r2SCAN predicts that cubic BaCaOsH₆ (space group F4̄3m, No. 216) has a magnetic moment of 0.00 μB per atom.